Calculated properties

1. B2 ScCd (space group Pm-3m), (111) surface, ending in Sc over Cd and, on the other side, ending in Cd over Sc: r²SCAN average surface energy of the two slab faces 1.40 J/m^2, average isotropic surface stress (positive = tensile) 0.7 N/m